MEAM (force field) run on Fe4CoNi3 [Fmm2] (remark: not the ground state) finished: GH = 68.05 GPa, isotropic Young's modulus in the Voigt–Reuss–Hill (VRH) scheme = 181.6 GPa, highest zone-center phonon frequency of the computed cell = 305.7 cm^-1, Poisson's ratio (Hill) = 0.335, aggregate compressional wave velocity VP = 5.759 km/s, polycrystalline transverse sound velocity = 2.871 km/s
GGA-PBEsol run on CdSbSe2Cl [C2/m] finished: GH = 16.63 GPa, isotropic Young's modulus in the Voigt–Reuss–Hill (VRH) scheme = 42.54 GPa, Poisson's ratio (Hill) = 0.279, aggregate compressional wave velocity VP = 3.135 km/s, polycrystalline transverse sound velocity = 1.736 km/s
PET-MAD-S 1.6 (machine-learned potential) run on V3MoN2 [P3m1] finished: GH = 79.58 GPa, isotropic Young's modulus in the Voigt–Reuss–Hill (VRH) scheme = 217.6 GPa, elastic modulus C11 = 456.0 GPa, elastic modulus C12 = 164.5 GPa, elastic modulus C13 = 194.7 GPa, elastic modulus C33 = 438.5 GPa
GGA-PBEsol run on BaAgTeF [P4/nmm], on the lattice of EuAgTeF finished: GH = 30.73 GPa, isotropic Young's modulus in the Voigt–Reuss–Hill (VRH) scheme = 82.59 GPa, elastic modulus C11 = 143.0 GPa, elastic modulus C12 = 77.77 GPa, elastic modulus C13 = 77.09 GPa
SevenNet-l3i5 (machine-learned potential) run on CdAlAsTe [R3m] finished: GH = 18.26 GPa, isotropic Young's modulus in the Voigt–Reuss–Hill (VRH) scheme = 48.49 GPa, elastic modulus C11 = 73.83 GPa, elastic modulus C12 = 34.06 GPa, elastic modulus C13 = 29.96 GPa, elastic modulus C33 = 86.95 GPa
PET-OMat-S (machine-learned potential) run on ordered GaSb0.25As0.75 [P63mc] finished: GH = 33.83 GPa, isotropic Young's modulus in the Voigt–Reuss–Hill (VRH) scheme = 83.20 GPa, elastic modulus C11 = 100.4 GPa, elastic modulus C12 = 33.81 GPa, elastic modulus C13 = 18.92 GPa, elastic modulus C33 = 117.7 GPa
MACE-MPA-0 (machine-learned potential) run on Ta2Co7 [C2/m] finished: GH = 59.46 GPa, isotropic Young's modulus in the Voigt–Reuss–Hill (VRH) scheme = 164.8 GPa, Poisson's ratio (Hill) = 0.386, aggregate compressional wave velocity VP = 5.226 km/s, polycrystalline transverse sound velocity = 2.253 km/s, Debye temperature from elastic constants = 329.2 K
SevenNet-0 (machine-learned potential) run on PdV2AsTe [P21/m] finished: GH = 27.26 GPa, isotropic Young's modulus in the Voigt–Reuss–Hill (VRH) scheme = 73.80 GPa, Poisson's ratio (Hill) = 0.353, aggregate compressional wave velocity VP = 4.046 km/s, polycrystalline transverse sound velocity = 1.927 km/s, Debye temperature from elastic constants = 243.6 K
SevenNet-l3i5 (machine-learned potential) run on Nb2Fe3Ni4 [C2/m] finished: GH = 43.08 GPa, isotropic Young's modulus in the Voigt–Reuss–Hill (VRH) scheme = 118.7 GPa, Poisson's ratio (Hill) = 0.378, aggregate compressional wave velocity VP = 5.031 km/s, polycrystalline transverse sound velocity = 2.231 km/s, Debye temperature from elastic constants = 322.6 K
SevenNet-0 (machine-learned potential) run on LaIrPdSb2 [P4/nmm] finished: GH = 12.90 GPa, isotropic Young's modulus in the Voigt–Reuss–Hill (VRH) scheme = 37.33 GPa, elastic modulus C11 = 137.6 GPa, elastic modulus C12 = 92.31 GPa, elastic modulus C13 = 112.1 GPa, elastic modulus C33 = 152.7 GPa
MACE-MPA-0 (machine-learned potential) run on SbBi3 [Im-3m] finished: GH = 16.67 GPa, isotropic Young's modulus in the Voigt–Reuss–Hill (VRH) scheme = 44.32 GPa, Poisson's ratio (Hill) = 0.329
PET-OMat-S (machine-learned potential) run on Hf15Ru [Pm-3m] finished: GH = 32.74 GPa, isotropic Young's modulus in the Voigt–Reuss–Hill (VRH) scheme = 88.10 GPa, elastic modulus C11 = 124.4 GPa, elastic modulus C12 = 80.24 GPa, elastic modulus C44 = 42.64 GPa, Poisson's ratio (Hill) = 0.345